Calculations on Mg2ZnGe in Cmcm, no. 63 with SevenNet-0 (machine-learned potential) (remark: doubtful: it relaxed to a cell whose proportions differ from the given one's by over 8%) yield a formation energy of -0.12 eV/atom.
Calculations on Pd2TeSeS2 in P21 with LDA (remark: doubtful: it includes the strain energy of another functional's geometry) yield a formation energy of -0.28 eV/atom.
Calculations on Ba3WO6 in Fm-3m with PBE (remark: doubtful: it includes the strain energy of another functional's geometry) yield a formation energy of -2.56 eV/atom.
Calculations on TiO2 in Fd-3m, no. 227 with PBE yield a formation energy of -2.98 eV/atom. As measured, TiO2 (phase not stated) has a formation enthalpy of -944.7 kJ/mol (298 K).
With LAK, we obtain for Li3SbS4 in I-43m, no. 217 a formation energy of -0.89 eV/atom.
Calculations on Ti2Ta3C5 in C2/m with revTPSS (remark: doubtful: it includes the strain energy of another functional's geometry) yield a formation energy of -0.90 eV/atom.
Calculations on PtTi3GeSi3 in Pm, no. 6 with PBE yield a formation energy of -0.45 eV/atom.
With SevenNet-l3i5 (machine-learned potential), we obtain for ellisite (Tl3AsS3) a formation energy of -0.32 eV/atom.
Calculations on Ag3Cu3Al2 in Pm with PET-OMAD-S (machine-learned potential) yield a formation energy of -0.10 eV/atom.
With PET-MAD-S 1.6 (machine-learned potential), we obtain for YP in Fm-3m a formation energy of -1.89 eV/atom. Experiment gives it a formation enthalpy of -73.7 kcal/mol (NaCl type).
Calculations on BaCaNb2O6 in P4/mmm, no. 123 with PBEsol (remark: doubtful: it includes the strain energy of another functional's geometry) yield a formation energy of -2.82 eV/atom.
Calculations on In4P3N in P-43m with SevenNet-l3i5 (machine-learned potential) yield a formation energy of -0.06 eV/atom.
With PBE, we obtain for HfNbAlC in P-6m2, no. 187 (remark: doubtful: it includes the strain energy of another functional's geometry) a formation energy of -0.64 eV/atom.
With PBE+U, we obtain for Rb4Mn3ZnF12 in Im-3m, no. 229 a formation energy of -2.97 eV/atom.
Calculations on WTiSe4 in P-6m2, no. 187 with PET-OMat-S (machine-learned potential) (remark: doubtful: it includes the strain energy of another functional's geometry) yield a formation energy of -0.75 eV/atom.
Calculations on Ge2Ga2S5 in P-3m1, no. 164 with LDA yield a formation energy of -0.52 eV/atom.
Calculations on V6CuNi in Pm-3, no. 200 with PBE yield a formation energy of -0.06 eV/atom.
With SCAN, we obtain for WMoNi5Ir in Amm2, no. 38 (remark: doubtful: it includes the strain energy of another functional's geometry) a formation energy of -0.09 eV/atom.
With rev-vdW-DF2, we obtain for PtWS2Te2 in P3m1, no. 156 a formation energy of -0.31 eV/atom.
With vdW-DF-C09, we obtain for Cu7Co in Pmmm, no. 47 (remark: doubtful: it includes the strain energy of another functional's geometry) a formation energy of 0.09 eV/atom.
Calculations on AlCu3 in Pmm2, no. 25 with vdW-DF (remark: doubtful: it includes the strain energy of another functional's geometry) yield a formation energy of -0.12 eV/atom. As measured, AlCu3 (phase not stated) has a formation enthalpy of -16.8 kcal/mol, or -0.182 eV/atom (298 K).
With rev-vdW-DF2, we obtain for ZrGeO4 in P-4m2, no. 115 a formation energy of -2.50 eV/atom.
Calculations on filled skutterudite LaRu4As12 with PET-OMAD-S (machine-learned potential) yield a formation energy of -0.49 eV/atom.
With PBE, we obtain for InGa2AlO6 in R3, no. 146 (remark: doubtful: it includes the strain energy of another functional's geometry) a formation energy of -1.98 eV/atom.
With PBEsol, we obtain for WMoP3As in Cm, no. 8 a formation energy of -0.47 eV/atom.
Calculations on RbHg4As3 in P4/mmm, no. 123 with PBE yield a formation energy of -0.01 eV/atom.
With PBE+U, we obtain for SnFe2F6 in P42/mnm a formation energy of -2.55 eV/atom.
With r2SCAN, we obtain for Cd4SSeTe2 in Pm a formation energy of -0.65 eV/atom.
With LDA, we obtain for Ag2BiSn in P-6m2, no. 187 a formation energy of 0.17 eV/atom.
With PBE, we obtain for Cd3Zn3S5Te in P3m1, no. 156 a formation energy of -0.63 eV/atom.
Calculations on Sn3SiO8 in Pmmm, no. 47 (Pmmm-type order, 0% pairs of dissimilar atoms) with MACE-MPA-0+D3(BJ) (machine-learned potential) yield a formation energy of -2.04 eV/atom.
Calculations on IrCoNiSi6 in I4mm, no. 107 with PW91 (remark: doubtful: it includes the strain energy of another functional's geometry) yield a formation energy of -0.41 eV/atom.